DFT results

Compound & System & Method & Result \\
\hline
intermediate of the gas-phase ligand exchange Ru(acac)2(CO)2 + AlCl3 → Ru(acac)Cl(CO)2 + Al(acac)Cl2 & singlet, with both the old and the new bonds; acac: acetylacetonate & ωB97X-D3(BJ) & Ru-O bond length (bond that breaks during the reaction) 2.12 Å; Mayer bond index of the Ru-O bond that the reaction cleaves 0.20; Al-Cl bond length (bond that breaks during the reaction) 2.39 Å; Mayer bond index of the Al-Cl bond that the reaction cleaves 0.53; Ru-Cl bond distance (bond that forms during the reaction) 2.36 Å; Mayer bond order for the ruthenium–chlorine bond established in the course of the reaction 0.80 \\
gas-phase reaction Ru(OH)F4 + H2O → Ru(OH)2F3 + HF & - & ωB97X-D3(BJ) & d(Ru–O) of the new bond in the first product 1.79 Å; first-product Mayer bond order for the newly created Ru–O bond 1.15; first product's Hirshfeld charge on ruthenium 0.90 e; interatomic distance R(H-F) of the newly created bond in the second product 0.93 Å; MBO of the newly formed H–F bond in product 2 0.97 \\